Simulation summary

DFT-PBEsol predicts that Tl2HSBr (space group No. 11) has a lowest zone-center optical phonon frequency (negative if imaginary) of 25.47 cm⁻¹.
DFT-r2SCAN gives RbMgBi (space group No. 129) a heat of formation of -0.6 eV per atom.
rev-vdW-DF2 predicts that TiNbGe2Si2(100) surface (space group No. 5) (8.5 Å slab) has an average DOS within approximately ±0.2 eV of the Fermi level of 0.539 states/eV per atom.
DFT-PBEsol gives a neutral Au vacancy (next to 1 Au, 1 Cu and 6 Sn) in AuCuInSn3 (space group P3m1) (36-atom cell) an average DOS within approximately ±0.4 eV of the Fermi level of 0.400 states/eV per atom.